Calculations on interstitial F in 4H-SiC in P63mc with DD-RSH-CAM yield a shortest F–C separation, defect charge +1 of 1.46 Å and a shortest F–Si separation, defect charge -1 of 1.86 Å.